Calculated properties

Crystal, Space group, Method, Remark, ΔE relative to the F4̄3m configuration [meV atom⁻¹]
tetragonal LiZnN, P4₂/mmc, r2SCAN0, doubtful: it includes the strain energy of another functional's geometry, 103.8
BaSrScTaO6, P42/mmc, PBE, doubtful: it includes the strain energy of another functional's geometry, -1.851
NaBaZrBiO6, P4/nmm, r2SCAN, -, -3.303
orthorhombic ordered In₀.₅Al₀.₅Sb, Ima2, HSE06, doubtful: it includes the strain energy of another functional's geometry, -4.042